Computed values

## interstitial-type Ga defect near the boundary of non-crystalline Al₂O₃ on non-crystalline InGaZn₄O₇, in a-Al₂O₃, 0.2 Å from interface 1, nearest neighbours 4 O (q = +3) and 3 O + 2 Zn (q = +1)
r2SCAN results
remark: one site in one model; shallow levels aren't counted; includes a wider rearrangement of the stack; the defect moves or rebonds away from this site; its depth differs with its charge
stable charge across the gap of amorphous InGaZn4O7: 3 e